Calculated properties

When thermal ALD of TaN on N-terminated ε-TaN(10-11) from Ta(N(CH3)2)5, then N2H4 (doses: 10 Pa for 2 s then 100 Pa for 10 s, with 5 s purges) is calculated with a mean-field microkinetic model on optB88-vdW//rev-vdW-DF2 (worse than guessing on published processes) (remark: this model missed its lab check; the model lacks some of a nitride's states, so a lack of growth may be false; the model has no sink for the precursor's carbon, so any that stays limits growth; no growth of TaN, with solid C favoured; that may be false, as this functional puts deposition too far uphill), the net N growth per cycle (200 °C) is 0.00 atoms/nm², the net Ta growth per cycle (200 °C) is 0.00 atoms/nm², the net N growth per cycle (300 °C) is 0.0091 atoms/nm², the net Ta growth per cycle (300 °C) is 0.0056 atoms/nm², the net N growth per cycle (400 °C) is 0.041 atoms/nm² and the net Ta growth per cycle (400 °C) is 0.028 atoms/nm².